First-principles data

According to LDA, AgGaO2 in P4/mmm has a lowest optical phonon frequency at Γ (imaginary shown as negative) of -246.7 cm⁻¹. At the PET-OMat-S (machine-learned potential) level, TiMoAl6 in P4/mmm shows a lowest optical phonon frequency at Γ (imaginary shown as negative) of 141.9 cm⁻¹. According to PBE+D4, zinc-blende GaSb in F-43m (+2.4% biaxial strain in the (110) plane, other dimensions held) (remark: doubtful: the pseudopotential, basis or grid may have caused an error) has a lowest optical phonon frequency at Γ (imaginary shown as negative) of 215.8 cm⁻¹. At the MACE-MPA-0 (machine-learned potential) level, TaSi3C2Ge2 in Cm shows a lowest optical phonon frequency at Γ (imaginary shown as negative) of 74.41 cm⁻¹. According to PET-OMat-S (machine-learned potential), PdCo2MnNi4 in P-4m2 has a lowest optical phonon frequency at Γ (imaginary shown as negative) of 132.2 cm⁻¹. At the SevenNet-l3i5 (machine-learned potential) level, ScGa2AlO6 in R3 shows a lowest optical phonon frequency at Γ (imaginary shown as negative) of 170.4 cm⁻¹. At the SevenNet-0 (machine-learned potential) level, Sn2Si3 in Cm (+2% (001) biaxial strain) shows a lowest optical phonon frequency at Γ (imaginary shown as negative) of 49.54 cm⁻¹. According to PET-OMAD-S+D3(BJ) (machine-learned potential), Al2SeS in P-6m2 has a lowest optical phonon frequency at Γ (imaginary shown as negative) of 34.09 cm⁻¹. According to MACE-MPA-0 (machine-learned potential), CaCd5O6 in P-62m has a lowest optical phonon frequency at Γ (imaginary shown as negative) of 65.98 cm⁻¹. At the PBEsol level, CaZn2N2 in P-3m1 shows a lowest optical phonon frequency at Γ (imaginary shown as negative) of 152.8 cm⁻¹. At the r2SCAN level, half-Heusler ZrCoSb in F-43m shows a lowest optical phonon frequency at Γ (imaginary shown as negative) of 205.7 cm⁻¹. According to r2SCAN, Au2CdGeSe4 in I-42m has a lowest optical phonon frequency at Γ (imaginary shown as negative) of -32.18 cm⁻¹. According to PBE+D3(BJ)+U, RbZn2AsS in I-4m2 has a lowest optical phonon frequency at Γ (imaginary shown as negative) of 38.76 cm⁻¹. According to MACE-MPA-0 (machine-learned potential), CuAl3 in C2/m has a lowest optical phonon frequency at Γ (imaginary shown as negative) of 77.57 cm⁻¹. According to PBEsol, GaAlAs2 in P3m1 (+2% biaxial strain parallel to (0001), zero out-of-plane strain) has a lowest optical phonon frequency at Γ (imaginary shown as negative) of 62.23 cm⁻¹. At the PBE level, ScBiAl2O6 in R3 (-0.8% [0001] uniaxial strain) shows a lowest optical phonon frequency at Γ (imaginary shown as negative) of 124.8 cm⁻¹, a mean high-frequency relative permittivity of 5.268, a polarization-averaged long-wavelength refractive index of 2.295 and an optical anisotropy Δn (ne − no) of -0.021. At the PBEsol level, PbSbS2Br in C2/m (-1% [100] uniaxial strain) shows a lowest optical phonon frequency at Γ (imaginary shown as negative) of 19.20 cm⁻¹. According to PBE, a freestanding sheet of In2S3 has a lowest optical phonon frequency at Γ (imaginary shown as negative) of -103.7 cm⁻¹. At the PBEsol level, rutile SnO2 in P4_2/mnm (at 4 GPa) shows a lowest optical phonon frequency at Γ (imaginary shown as negative) of 84.01 cm⁻¹. According to PET-MAD-S 1.6 (machine-learned potential), hexagonal-diamond Ge (applied [11-20]–[0001] shear of +1.2%) has a lowest optical phonon frequency at Γ (imaginary shown as negative) of 60.95 cm⁻¹. According to PBEsol, Heusler LiAg2In has a lowest optical phonon frequency at Γ (imaginary shown as negative) of 92.54 cm⁻¹. According to PBEsol, MgCdHgSe3 in P3m1 has a lowest optical phonon frequency at Γ (imaginary shown as negative) of 23.40 cm⁻¹. According to PET-MAD-S 1.6+D3(BJ) (machine-learned potential), HgZn3Se2Te2 in Pmm2 (+1.5% [100] uniaxial strain) has a lowest optical phonon frequency at Γ (imaginary shown as negative) of 26.91 cm⁻¹. According to PET-OMAD-S (machine-learned potential), SnGe3 in P-3m1 (+4.5% (0001) biaxial strain) has a lowest optical phonon frequency at Γ (imaginary shown as negative) of 34.53 cm⁻¹. At the PBEsol level, AuIn in P4/mmm shows a lowest optical phonon frequency at Γ (imaginary shown as negative) of 61.33 cm⁻¹. According to LDA, GaBP2 in P3m1 (+2% biaxial strain in the (0001) plane, other dimensions held) has a lowest optical phonon frequency at Γ (imaginary shown as negative) of 121.6 cm⁻¹. At the PBEsol level, a freestanding sheet of InS shows a lowest optical phonon frequency at Γ (imaginary shown as negative) of 42.32 cm⁻¹. According to PET-OMAD-S (machine-learned potential), Sb4N5 in I4/m has a lowest optical phonon frequency at Γ (imaginary shown as negative) of -197.8 cm⁻¹. According to r2SCAN, a freestanding sheet of NbSe2 has a lowest optical phonon frequency at Γ (imaginary shown as negative) of 129.4 cm⁻¹. At the MACE-MPA-0+D3(BJ) (machine-learned potential) level, Y2OSe2 in Pnma shows a lowest optical phonon frequency at Γ (imaginary shown as negative) of 28.64 cm⁻¹. At the PBE+D3(BJ) level, Cd2PI in R3m shows a lowest optical phonon frequency at Γ (imaginary shown as negative) of 33.12 cm⁻¹. At the PET-OMat-S (machine-learned potential) level, L12 Pt3Zn in Pm-3m shows a lowest optical phonon frequency at Γ (imaginary shown as negative) of 91.07 cm⁻¹.